Task: estimate the r²SCAN result for monoclinic ScBN2 (C2/m) (under uniaxial strain of +1% in the [100] direction).
Answer: a-axis length 11.26 Å, b-axis length 2.698 Å, cell length c 5.453 Å, ρ_calc 3.735 g/cm3, mean nearest-neighbour distance 1.652 Å and minimum first-shell distance around N 1.416 Å

Q: What does PBEsol give for LiUFe4P4 (Cmmm)?
A: The a-axis length is 5.305 Å, the b-axis length is 9.049 Å, the cell length c is 5.290 Å, the ρ_calc is 7.745 g/cm3 and the mean nearest-neighbour distance is 2.319 Å.

Q: What does r²SCAN give for γ-FeSi2 (+1.5% (111) biaxial strain)?
A: The a-axis length is 5.367 Å, the ρ_calc is 4.816 g/cm3, the mean nearest-neighbour distance is 2.317 Å, the minimum first-shell distance around Fe is 2.317 Å, the longest Fe bond length in the first coordination shell is 2.327 Å and the relative change in the (111) interplanar spacing is -1.734 %.
Experiment gives unstrained FeSi2 (β, orthorhombic, Cmce) a density of 4.93 g/cm³ (X-ray). Experiment gives unstrained FeSi2 (γ, cubic CaF2 type, Fm-3m) a = 5.43 Å (metastable phase).

Q: What does r²SCAN give for orthorhombic MoRu5 (Cmmm)?
A: The a-axis length is 3.811 Å, the b-axis length is 11.51 Å, the cell length c is 3.810 Å, the ρ_calc is 11.95 g/cm3, the mean nearest-neighbour distance is 2.676 Å and the minimum first-shell distance around Ru is 2.663 Å.

Task: estimate the r²SCAN result for rhombohedral Ag3CuBr8 (R-3m) (pressurized to 1 GPa).
Answer: a-axis length 9.373 Å, cell length c 11.81 Å, ρ_calc 5.691 g/cm3, mean nearest-neighbour distance 2.580 Å, minimum first-shell distance around Br 2.508 Å and longest Br bond length in the first coordination shell 2.720 Å

Q: What does r²SCAN give for tetragonal SrAg6As2 (P4/mmm) (pressurized to 6 GPa)?
A: The a-axis length is 4.142 Å, the cell length c is 9.849 Å, the ρ_calc is 8.694 g/cm3, the mean nearest-neighbour distance is 2.749 Å, the minimum first-shell distance around As is 2.608 Å and the longest As bond length in the first coordination shell is 2.652 Å.

Q: What does r2SCAN+rVV10 give for Nb2Sn3SSe9 (P3m1) (+4.5% biaxial strain in the (0001) plane)?
A: The a-axis length is 3.856 Å, the cell length c is 29.86 Å, the ρ_calc is 5.547 g/cm3, the mean nearest-neighbour distance is 2.693 Å, the minimum first-shell distance around Nb is 2.676 Å and the longest Nb bond length in the first coordination shell is 2.678 Å.

Task: estimate the r²SCAN result for trigonal KAg3CdC6N6 (P312) (+0.5% (0001) biaxial strain).
Answer: a-axis length 6.798 Å, cell length c 8.460 Å, ρ_calc 3.096 g/cm3, mean nearest-neighbour distance 1.488 Å, minimum first-shell distance around N 1.165 Å and longest N bond length in the first coordination shell 1.165 Å

Task: estimate the r²SCAN result for tetragonal Ag4In3 (I4/mmm) (pressurized to 20 GPa).
Answer: a-axis length 3.430 Å, cell length c 20.15 Å, ρ_calc 10.87 g/cm3, mean nearest-neighbour distance 2.787 Å, minimum first-shell distance around In 2.778 Å and longest In bond length in the first coordination shell 3.028 Å

Task: estimate the HSE06 result for Ag2B2S3Se (C2) (C2 order with 46% unlike pairs).
Answer: a-axis length 10.09 Å, b-axis length 5.472 Å, cell length c 5.675 Å, ρ_calc 5.118 g/cm3 and mean nearest-neighbour distance 2.106 Å

Task: estimate the HSE06+D3 result for monoclinic ScSb3Se4Te2 (Cm) (under uniaxial strain of -1% in the [010] direction).
Answer: a-axis length 20.17 Å, b-axis length 3.974 Å, cell length c 7.284 Å, ρ_calc 5.613 g/cm3, mean nearest-neighbour distance 2.713 Å and minimum first-shell distance around Se 2.640 Å

Task: estimate the HSE06 result for antifluorite Rb2O (pressurized to 1 GPa).
Answer: a-axis length 6.696 Å, ρ_calc 4.136 g/cm3, mean nearest-neighbour distance 2.899 Å, minimum first-shell distance around Rb 2.899 Å, longest Rb bond length in the first coordination shell 2.899 Å and ΔV/V0 -3.421 %
As measured, Rb2O (Fm-3m) at ambient pressure has a density of 4 g/cm³. As measured, Rb2O (cubic, Fm-3m) at ambient pressure has a = 6.742 Å.

Task: estimate the r²SCAN result for trigonal Ga3B3As4Bi2 (P3m1) (under uniaxial strain of +1.5% in the [11-20] direction).
Answer: a-axis length 3.871 Å, cell length c 19.04 Å, ρ_calc 6.386 g/cm3, mean nearest-neighbour distance 2.272 Å, minimum first-shell distance around Ga 2.404 Å and average lateral strain -0.312 %

Task: estimate the r²SCAN result for CuHg2GaTe4 (I-42m).
Answer: a-axis length 6.257 Å, cell length c 12.76 Å, ρ_calc 6.946 g/cm3 and mean nearest-neighbour distance 2.664 Å

Task: estimate the r²SCAN result for α-TiAu (under uniaxial strain of -0.8% in the [001] direction).
Answer: a-axis length 3.338 Å, cell length c 6.042 Å, ρ_calc 12.08 g/cm3, mean nearest-neighbour distance 2.722 Å, minimum first-shell distance around Au 2.722 Å and longest Au bond length in the first coordination shell 3.338 Å
Experimentally, unstrained TiAu (TiCu type (B11), P4/nmm) has a = 3.33 Å (room-temperature phase).

Q: What does r²SCAN give for orthorhombic Cd2SeTe (Pmn21)?
A: The a-axis length is 4.497 Å, the b-axis length is 8.994 Å, the cell length c is 6.317 Å, the ρ_calc is 5.608 g/cm3, the mean nearest-neighbour distance is 2.703 Å and the min. NN distance for Cd is 2.660 Å.